DFT results

A15 PtNb3 (Pm-3n, #223) was studied in r2SCAN meta-GGA, where its λ at the reflectance dip equals 580 nm and its reflectance at the dip equals 64 %. Ga3NiY (I-4m2, #119) was studied in r2SCAN meta-GGA, where its λ at the reflectance dip equals 630 nm and its reflectance at the dip equals 45 %. ZnAg2MgY4 (R-3m, #166) was studied in r2SCAN meta-GGA, where its λ at the reflectance dip equals 470 nm and its reflectance at the dip equals 41 %. Within r2SCAN meta-GGA, Al7Ga4Sr3 (C2/m, #12) is found to have a λ at the reflectance dip of 740 nm and a reflectance at the dip of 60 %. ZnIrHf2 (P21/m, #11) was studied in r2SCAN meta-GGA, where its λ at the reflectance dip equals 440 nm and its reflectance at the dip equals 42 %. Within r2SCAN meta-GGA, Zn2Ba (Imma, #74) is found to have a λ at the reflectance dip of 730 nm and a reflectance at the dip of 50 %. Within r2SCAN meta-GGA, Mg6Rh2Cu (P-3m1) is found to have a λ at the reflectance dip of 560 nm and a reflectance at the dip of 51 %. ZnCu4La5 (P4/mmm, #123) was studied in r2SCAN meta-GGA, where its λ at the reflectance dip equals 570 nm and its reflectance at the dip equals 53 %. tantalum(II) oxide (TaO) (Pm-3m, #221) was studied in r2SCAN meta-GGA, where its λ at the reflectance dip equals 740 nm and its reflectance at the dip equals 44 %. Within r2SCAN meta-GGA, CuRh4Zr5 (P4/mmm, #123) is found to have a λ at the reflectance dip of 470 nm and a reflectance at the dip of 30 %. Within r2SCAN meta-GGA, Pt8Ca3As (R3m, #160) is found to have a λ at the reflectance dip of 580 nm and a reflectance at the dip of 53 %. La2PS (R-3m, #166) was studied in r2SCAN+rVV10, where its λ at the reflectance dip equals 740 nm and its reflectance at the dip equals 2 %. Within r2SCAN meta-GGA, Zr3HfN (Pm-3m, #221) is found to have a λ at the reflectance dip of 460 nm and a reflectance at the dip of 50 %. Within r2SCAN meta-GGA, SnCa2Ge2 (P4/mbm, #127) is found to have a λ at the reflectance dip of 400 nm and a reflectance at the dip of 43 %. BiLa2O2 (I4/mmm, #139) was studied in r2SCAN meta-GGA, where its λ at the reflectance dip equals 580 nm and its reflectance at the dip equals 9 %. La2InGa (Fm-3m) was studied in r2SCAN meta-GGA, where its λ at the reflectance dip equals 650 nm and its reflectance at the dip equals 57 %.